DFT results

Crystal	Case	Functional	Remark	Minimum O–Al bond length [Å]	Longest O–Al bond length [Å]
Al2O3(0001) (α phase, clean surface)	surface O atom (bonded to 5 Al; 2.2 Å below the adsorbate-free surface's top heavy atom; one of 2 alike) beside the adsorbed product of the step HfCl4 → HfCl3* + Cl*, adsorption density 0.73 nm⁻²	r2SCAN+rVV10	the product may have lower forms	1.89	2.16